AlCu₃ (Pmmn, #59) / PBEsol / volume: 12 Å³/atom
IrSn (P3̄m1, #164), Ge substituting for Sn, 1 in every 18 substituted / optPBE-vdW / density of states within about 0.4 eV of the Fermi level: 0.407 states/eV per atom
(100)-oriented In₆PSb₅ surface (C2/m, #12), d_slab = 12.9 Å / SG4 / work function: 4.4 eV
V₂CrCo (P4/mmm, #123), Cu substituting for Co, 1 in every 8 substituted / r²SCAN (remark: doubtful) / substitution energy: 1.0 eV
Ag2ZnGeS4 (Pmn21) / PBEsol / transverse speed of sound in a polycrystal: 2.118 km/s / elastic Debye temperature: 257.9 K
(112̄0)-oriented CsReF₆ surface (R3̄, #148), d_slab = 4.0 Å / PBEsol / magnetic moment: 0.2 μB/atom
(110)-oriented TaCu₂Al surface (P4/mmm, #123), d_slab = 8.1 Å / TM (remark: doubtful: it includes the strain energy of another functional's geometry) / surface energy: 2.3 J/m2
(100)-oriented NbRu₃ surface (I4/mmm, #139), d_slab = 7.7 Å / HSE03 / theoretical band gap: 0.0 eV [experiment: bulk NbRu3 (phase not stated): band gap = 0 eV (a metal, no gap)]
Pd₄Te (P4̄2₁c, #114) / rVV10 (remark: doubtful: it includes the strain energy of another functional's geometry) / formation energy: -0.1 eV/atom
(112̄0)-oriented CaPtAs surface (P6̄m2, #187), d_slab = 4.2 Å / LDA / density of states within about 0.2 eV of the Fermi level: 0.680 states/eV per atom
Ce2GeCl2 (P-3m1) / rev-vdW-DF2+SOC / magnetic moment: 0.4 μB/atom
Au₂Cu₃Al₂, thin (001)-oriented layer, around 13 Å in thickness, indices relative to the ordered structure's axes / HISS / density of states within about 0.2 eV of the Fermi level: 0.309 states/eV per atom
Ti2Co2Cu2GaAl (P-4m2), neutral Ti vacancy (site 2 of 2), 32-atom cell / PBEsol / density of states within about 0.4 eV of the Fermi level: 0.766 states/eV per atom
rock-salt CrN (Fm-3m), Ge substituting for Cr, 1 in 16 / HSE06 (remark: not the ground state) / density of states within about 0.4 eV of the Fermi level: 0.073 states/eV per atom / spin polarisation near the Fermi level: -19.45 % / net spin moment of the cell: 44.42 μB / largest spin moment on one atom: 2.669 μB
Sr₅N₂S₂ (C2/m, #12) / PBEsol / bulk modulus: 53 GPa
Rh₂Ni₃ (Immm, #71) / PBEsol / volume: 12 Å³/atom